First-principles data

[r2SCAN+rVV10] LaAlO3 glass, one N2 molecule, at rest in the deepest energy well of a single cell, centered 2.43 Å from the closest atom of the undisturbed matrix, with a closest contact of 2.57 Å between N and O (remark: a learned potential made the glass; bonds of the glass change): q_Bader(molecule) = -0.15 e, internuclear distance of the molecule's bond = 1.118 Å, greatest distance moved by any atom of the glass = 0.92 Å, strain energy stored in the glass = 0.43 eV, residual strain energy E_strain after removing the gas = 0.04 eV
[optB88-vdW//rev-vdW-DF2] Ir–cyclo[C(CHCH3)CHCHCHCH] fragment on the Ir(111) surface carrying 3.9 preadsorbed N atoms per nm², A = 1.03 nm² (remark: the same calculation in rev-vdW-DF2 missed its lab check on clean surfaces): formation energy relative to Ir(s), CH4(g) and H2(g) = 6.91 eV, E_ads − E_ads(clean surface), positive if weaker = 0.48 eV
[HSE06 on r2SCAN+rVV10 geometries] polar orthorhombic (Pca21) ZrO2 with Be on 3.12% of the cation sites and compensating vacancies on 1.56% of the O sites, (111) film, +2% biaxial strain, Zr31BeO63 SQS cell, homogeneous polarization switching via the tetragonal phase: theoretical electronic band gap (at the transition state) = 5.48 eV
[HSE06 on r2SCAN geometries] amorphous InGaZnO4 of low density (5.53 g/cm³), O atom (bonded to 1 In, 1 Ga and 2 Zn; 3.21 Å from the defect) at an O vacancy with one H 4.3 Å away (charge +1; as H on metal; the missing O was bonded to 3 Ga and 1 Zn; the metals nearest to the vacant site are Ga at 2.1 Å, Zn at 2.2 Å, Ga at 2.4 Å, Ga at 2.5 Å and Ga at 3.1 Å) (remark: such values missed their lab check; a learned potential made the glass; the structure isn't a minimum in HSE06): C_Q(¹⁷O) = 2.10 MHz
[HSE06 on r2SCAN geometries] Fd-3m diamond doped to a level of 5.5×10²¹/cm³ by replacing 3.12% of its C with B, periodic neutral impurities, r2SCAN lattice of the undoped host, spin-orbit coupling neglected (remark: not checked against measurements; the Fermi level is uncertain): hole Fermi energy measured down from the top of the valence band = 0.802 eV, E_C − E_F = 5.787 eV
[DFT-r2SCAN] InAlP2:Te (space group P-4m2) with Te substituting 3.12% of P, [Te_P] = 6.8×10²⁰ cm⁻³, neutral dopants arranged periodically in an ordered alloy, fixed undoped r2SCAN cell, without spin-orbit interaction (remark: not checked against measurements; the sampled k-points may miss some valleys): E_F − E_C = 0.266 eV
[ωB97M-V/SMD//B3LYP-D4] the aqueous oxidation of the Si-Si bond of Si(OH)3-Si(GeH3)3 (a cluster model of SiGe) by peracetic acid, 3 further explicit waters, etchant at 1 mol/L, multistep oxidation (remark: this method missed its lab check): Gibbs energy change ΔG for forming the prereaction complex from the separated reactants at 25 °C = 11.2 kJ mol⁻¹, Gibbs free energy of the first transition state (Si-O bond formation and H transfer) relative to the separated reactants at 25 °C = 71.5 kJ mol⁻¹, G(first intermediate, adduct) − G(separated reactants) at 25 °C = 59.3 kJ mol⁻¹, relative Gibbs energy of the adduct INT2 (25 °C, separated reactants as zero) = 43.6 kJ mol⁻¹, TS3 ΔG relative to infinitely separated reactants, Si-O bond formation, Si-Si bond cleavage, O-O bond cleavage and H transfer, 25 °C = 68.7 kJ mol⁻¹, Gibbs free energy of the product complex relative to the separated reactants at 25 °C = -508.8 kJ mol⁻¹
[PW6B95-D3(BJ)//ωB97X-D3(BJ) (ωB97X-V for some structures)] gas-phase reaction MoOF4 + Si(OCH3)(OSiH3)3 → Mo(OSi(OSiH3)3)(CH3O)F4, second reactant: a molecular model of a methoxy group; surface modeled: silica (remark: not checked against measurements): ΔH_rxn at 298 K = -36.2 kJ mol⁻¹